{"compound": "huntite-type NdFe₃(BO₃)₄ (11-23) surface", "system": "terminated by O over a half-occupied layer of O, Nd, a half-occupied layer of B, a half-occupied layer of O, O, BO, a half-occupied layer of Fe and O, from the bulk band edges", "method": "r²SCAN+U", "remark": "4f levels left out", "electron affinity [eV]": 4.16}
{"compound": "diamond cubic Si", "system": "substitutional As impurity paired with the Si self-interstitial", "method": "HSE06", "remark": "As_Si–Si_i(0) has rearranged away from the named sites", "transition level above valence band (+1/0) [eV]": 0.39, "transition level below conduction band (+1/0) [eV]": 0.75}
{"compound": "Sn5 Te7", "space_group": "P-3m1", "system": "Sn and Te on each other's sites, charge: 0", "method": "r²SCAN+rVV10", "energy to exchange two nearby atoms [eV]": 1.15}
{"compound": "O8 Se1 Te3", "space_group": "P-1", "system": "Cl incorporated on the O sublattice, site 2i at 0.32 0.36 0.07, in the growth that favours it most", "method": "r²SCAN+rVV10 with HSE06 band edges", "remark": "further charges may be stable", "formation energy with Fermi level at valence band top (charge +3) [eV]": -1.97, "formation energy with Fermi level at valence band top (charge +1) [eV]": -0.33, "formation energy with Fermi level at valence band top (charge 0) [eV]": 1.88, "formation energy with Fermi level at valence band top (charge -1) [eV]": 4.28}
{"compound": "I1 Te1 Y1", "space_group": "Pmmn", "method": "r²SCAN+rVV10", "calculated layer band gap [eV]": 1.84, "calculated layer least direct gap [eV]": 1.89, "calculated layer band gap with spin-orbit coupling [eV]": 1.66}
{"compound": "C12H16AgBF4N4O2", "space_group": "P-4", "system": "(110) surface, ending in H (out of HF) over N, C, CH and H2N, from the bulk band edges", "method": "r²SCAN+rVV10", "ionization potential [eV]": 6.72}
{"compound": "B3 Cr5 (101) surface", "space_group": "I4/mcm", "system": "terminated by B over Cr, B and Cr and, on the other side, terminated by Cr over B and Cr", "method": "r²SCAN", "mean surface energy [J/m²]": 3.80, "mean tensile surface stress averaged over directions [N/m]": 2.7}
{"compound": "C₄H₃KN₂O₄ (100) surface", "space_group": "C2/c", "system": "terminated by OH over O and, on the other side, terminated by 4 N over OH", "method": "r²SCAN+rVV10", "mean surface energy [J/m²]": 0.098, "filled surface states above valence top [eV]": 1.20, "empty surface states below conduction bottom [eV]": 0.57, "mean tensile surface stress averaged over directions [N/m]": 0.1}
{"compound": "In2 O6 Te1", "space_group": "P321", "system": "In antisite on the Te site, site 1a at 0 0 0", "method": "r²SCAN with HSE06 band edges", "unpaired electrons (charge +2)": 3, "unpaired electrons (charge 0)": 3, "unpaired electrons (charge -1)": 2, "unpaired electrons (charge -2)": 1, "unpaired electrons (charge -3)": 0.00}
{"compound": "Ag3 O4 Ta1", "space_group": "C2/c", "system": "neutral Ag vacancy, site 4a at 0 0 0, Ag-rich", "method": "r²SCAN", "unrelaxed formation energy [eV]": 1.03}
{"compound": "double perovskite Ca₃WO₆", "system": "Gd incorporated on the Ca sublattice, site 4e at 0.23 0.06 0.74", "method": "r²SCAN with HSE06 band edges", "remark": "further charges may be stable", "zero phonon line (hole capture at charge 0) [eV]": 3.95, "relaxation energy (hole capture at charge 0) [eV]": 0.92, "mean phonon energy (hole capture at charge 0) [meV]": 80, "lower bound on the Huang Rhys factor (hole capture at charge 0)": 11.4, "classical barrier to nonradiative capture (hole capture at charge 0) [eV]": 2.50, "emission peak if radiative (hole capture at charge 0) [eV]": 3.03}
{"compound": "KCr4O8", "space_group": "I4/m", "method": "r²SCAN", "net magnetic moment [μB per atom]": 0.69, "lab value": "saturation moment per atom 0.68 μB"}